DFT results

At the r2SCAN+rVV10 shifted to the HSE06 gap level, Rb2SbBrCl6 [P-1, no. 2] shows an α at 589 nm (direct transitions only) of 28 per μm.

At the r2SCAN level, NaTlIrF6 [P-31c] shows an Ir-projected spin moment magnitude from a calculation with spin-orbit coupling of 0.09 Bohr magnetons and a net spin moment μS from a spin-orbit calculation of 0.20 μB per formula unit.

At the r2SCAN level, calcium niobium oxynitride [Pmc2_1, no. 26] shows a Fröhlich polaron constant α of conduction electrons of 2.88 and a polaronic binding energy of a conduction electron of 227 meV.

According to r2SCAN, AcAuZn [P63/mmc] has a gold electric field gradient (Vzz) of 36.4 ×10²¹ V/m², an Au quadrupolar asymmetry parameter ηQ of 0.00, a magnitude of the Au quadrupole coupling constant of 482 MHz and a highest Au NQR frequency of 241 MHz.

According to r2SCAN, Ca4SnP [P4/mmm, no. 123] has a Fermi-level DOS including spin-orbit effects of 0.19 per eV per atom.

According to HSE06, interstitial Ga in La3GaO6 [Cmc21] (remark: further charges may be stable) has a trap level Et − Ev (2-/3-) of 4.68 eV and a trap depth Ec − Et (2-/3-) of 0.80 eV.

At the r2SCAN level, the 193Ir Mössbauer resonance in SrIrGe [P-6m2, no. 187] shows a quadrupole splitting (QS) at the Ir site of 2.08 mm/s, an iridium electric field gradient (Vzz) of 13.5 ×10²¹ V/m² and an Ir quadrupolar asymmetry parameter ηQ of 0.00.

At the r2SCAN level, Nb3O7F [Cm] shows a 1D u_rms(Nb) at 0 K of 0.031 Å, a 1D u_rms(O) at 0 K of 0.058 Å and a 1D u_rms(F) at 0 K of 0.062 Å.